First-principles data

1. monoclinic Li2FeO3 (#12), double counting: following, kelvin: 600: PBEsol+DMFT at 600 K proportion of states on the magnetic ions at that gap's poorer edge 46 %
2. cubic Mg6MnO8 (#225): PBEsol+DMFT at 600 K proportion of states on the magnetic ions at that gap's poorer edge 68 %
3. tetragonal KSrRuO4 (#129), double counting: following, kelvin: 600: PBEsol+DMFT at 600 K proportion of states on the magnetic ions at that gap's poorer edge 0.0 %
4. monoclinic NiO(OH) (nickel oxyhydroxide) (#8), double counting: following, kelvin: 600: PBEsol+DMFT at 600 K proportion of states on the magnetic ions at that gap's poorer edge 0.0 %